Computed values

- Li3PSe4 (Pmn21), -2.4% biaxial strain in the (010) plane: HSE maximum first-shell bond length around phosphorus 2.206 Å, lattice strain Δd/d0 of the (010) planes 2.442 %
- WC-type zirconium monotelluride: RPA@r2SCAN enthalpy of formation -1.06 eV/atom